Within RPBE on rescaled r2SCAN geometries, an unsupported (110) film with a thickness of 0.63 nm, made of AlRu (Pm3̄m) (3-atomic-layer slab, ordered O adsorption on the top side at a coverage of 7.9 × 10¹⁴ atoms/cm²) (remark: not checked against measurements) is found to have a surface binding energy per adsorbed O atom with respect to ½ O₂ (negative if favourable, not ZPE-corrected) of -2.80 eV. Within r2SCAN, an unsupported (111) film with a thickness of 0.71 nm, made of ScAl₃ (Pm3̄m) (3-atomic-layer slab, ordered O adsorption on the top side at a coverage of 3.5 × 10¹⁴ atoms/cm²) (remark: not checked against measurements) is found to have a surface binding energy per adsorbed O atom with respect to ½ O₂ (negative if favourable, not ZPE-corrected) of -4.85 eV. Within r2SCAN, an unsupported (110) film with a thickness of 1.05 nm, made of AlRh (Pm3̄m) (5-atomic-layer slab, ordered O adsorption on the top side at a coverage of 8 × 10¹⁴ atoms/cm²) (remark: not checked against measurements) is found to have a surface binding energy per adsorbed O atom with respect to ½ O₂ (negative if favourable, not ZPE-corrected) of -3.20 eV. Within r2SCAN, a free-standing 0.77 nm thick (100) film of NiSi (Pnma) (12 atomic layers, both faces Si-terminated and cut 0.87 Å above the next Ni layer, with 5.4 O atoms/nm² adsorbed in an ordered layer on the top face) (remark: not checked against measurements) is found to have a surface binding energy per adsorbed O atom with respect to ½ O₂ (negative if favourable, not ZPE-corrected) of -3.25 eV. An unsupported (001) film with a thickness of 1.7 nm, made of TiSi₂ (Fddd) (cell axes a, b, c in order of increasing length, atomic layers: 8, adsorbate: ordered atomic O on the top side, areal density: 5.1 atoms/nm²) was studied in RPBE on rescaled r2SCAN geometries (remark: not checked against measurements), where its surface binding energy per adsorbed O atom with respect to ½ O₂ (negative if favourable, not ZPE-corrected) equals -3.15 eV. An unsupported (111) film with a thickness of 1.78 nm, made of Ir (Fm3̄m) (8-atomic-layer slab, ordered O adsorption on the top side at a coverage of 7.8 × 10¹⁴ atoms/cm²) was studied in r2SCAN (remark: not checked against measurements), where its surface binding energy per adsorbed O atom with respect to ½ O₂ (negative if favourable, not ZPE-corrected) equals -1.68 eV.